Simulation summary

[r2SCAN+rVV10] Pb7Bi4Se13 (C2/m): incompressibility = 45 GPa
[r2SCAN] InMg2CuSe4 (Cm, No. 8): incompressibility = 53 GPa
[r2SCAN+U+rVV10] MoVO5 (P4/n, No. 85): incompressibility = 38 GPa
[r2SCAN] Fe5B3 (I4/mcm, No. 140): incompressibility = 228 GPa
[r2SCAN] NiLa2N3 (Immm, No. 71): incompressibility = 156 GPa
[r2SCAN+rVV10] ZrTe5 (Cmcm, No. 63): incompressibility = 25 GPa
[r2SCAN+rVV10] ordered Mg0.75Hg0.25Se (P-43m, No. 215): incompressibility = 51 GPa
[r2SCAN] ScP5O14 (Pnma): incompressibility = 64 GPa